HSE predicts that interstitial hydrogen close to the interface between HfO$_{2}$ and GaN(0001) (1.2 Å into the GaN from interface 1, the Ga face, (0001), of GaN against HfO2, bonded to 1 N at charge +1, bonded to 1 Ga + 1 Hf at charge -1) (remark: one site in one model; the H stays a proton, with its electrons on the stack's own atoms; this method missed its lab check) has an isotropic Ga-69 hyperfine coupling of the atom with the most spin (charge state 0) of 2847.4 MHz.
HSE predicts that a V_O–H complex near the a-SiO$_{2}$/β-Ga$_{2}$O$_{3}$($\bar{2}$01) interface (at a depth of 1.0 Å inside the β-Ga$_{2}$O$_{3}$, measured from interface 1) (remark: one site in one model; the passivant doesn't stay bonded at the defect; the defect moves or rebonds away from this site; this method missed its lab check) has an isotropic Ga-69 hyperfine coupling of the atom with the most spin (charge state +2) of 5567.2 MHz.